| compound | space group | system | method | remark | result |
|---|---|---|---|---|---|
| Ce3Ni3Sb4 | I-43d, No. 220 | (110) surface | r2SCAN | - | r2SCAN molecular adsorption energy of CH4 -0.28 eV |
| Sc8C4S2IBr | Pmm2, No. 25 | - | r2SCAN | - | formation energy per atom -1.30 eV/atom |
| CsAgSiTe3 | Cmcm, No. 63 | - | r²SCAN+rVV10 | - | E_hull (compound itself excluded from the hull) 45 meV per atom |
| ZnGeN2 | P3m1, No. 156 | - | HSE06 | - | formation energy per atom 0.11 eV/atom |
| Mg2SnP2 | P-3m1 | - | r²SCAN+rVV10 | - | formation energy per atom -0.44 eV/atom |
| La5Ni3Ga2Si3BrF | R3m, No. 160 | - | r²SCAN+rVV10 | the magnetic order is undecided | net magnetization 0.00 Bohr magnetons per atom |
| Ca2ScAlO5 | Pnma, No. 62 | (001) surface | r2SCAN | about 0.3 eV less on a face of like energy | ionization potential (semilocal DFT) 6.04 eV; semilocal EA 1.80 eV |
| CsIn2Te4 | C2/m, No. 12 | - | r²SCAN+rVV10 | - | mean atomic volume 39.0 Å^3/atom |
| Mn2Fe3NiSi2 | P42/nnm, No. 134 | - | r2SCAN | - | mass density 7.37 g/cm3; E_hull (compound itself excluded from the hull) 99 meV per atom; atomisation energy per atom 4.54 eV/atom; total DOS at the Fermi energy 0.51 per eV per atom |
| Li2Al2GeTe6 | I-42d, No. 122 | - | r²SCAN+rVV10 | - | bulk modulus B0 31 GPa |
| Li2TaAl5 | P4/mmm, No. 123 | - | r2SCAN | - | mass density 4.28 g/cm3; atomisation energy per atom 3.82 eV/atom; total DOS at the Fermi energy 0.406 per eV per atom |
| SmY3Ti4O14 | R-3m, No. 166 | - | r²SCANh | - | mean atomic volume 11.7 Å^3/atom |